Task: estimate the DFT-PBEsol result for MoW5 (space group C2/m).
Answer: DOS within ~0.2 eV of E_F 0.493 states/eV per atom

Task: estimate the vdW-DF3-opt1 result for KAl2NbO6 (space group C2/m).
Answer: cell volume per atom 11.7 Å³ per atom

Task: estimate the DFT-HSE06 result for CsRbS (space group P42/mmc) (remark: without LO-TO splitting).
Answer: highest optical phonon frequency at Γ 174 cm^-1

Task: estimate the DFT (LDA) result for TlGa3Al2P6 (space group P3m1).
Answer: cell volume per atom 20.8 Å³ per atom